Simulation summary

PBE gives Nb₂MnFe₃Si₃ (#46) a net magnetic moment μ of 0.77 μB/atom. PBEsol gives Pd₄Ni₄Ge₃Si₅ (#6) (in the Co₄Ni₄Ge₃Si₅ lattice) a nearest-neighbor distance averaged over all atoms of 2.268 angstrom and an average distance from the Pd site to its first coordination shell of 2.452 angstrom. HSE06 predicts that TiO2 (P3121) (+1% uniaxial strain along [0001]) has a theoretical direct band gap of 4.943 eV. As measured, unstrained TiO2 (anatase, I41/amd) has a smallest direct gap of 3.5 eV. PBE0 gives MnSi₂O₅ (#15) (spin-polarized, FM) a net magnetic moment μ of 0.62 μB/atom. PBEsol predicts that PbSn (R-3m) has an average volume per atom of 28.3 Å3/atom. PBE+D3(BJ) predicts that Mo2S3Se (Cm) has a theoretical direct band gap of 1.442 eV. PBE gives GaAl₂BN₄ (#156) an electron band mass of 0.33 m_0. r2SCAN predicts that ZrTa₂C₃ (#164) (+0.8% uniaxial deformation along [0001]) has a theoretical bandgap energy of 0.00 eV.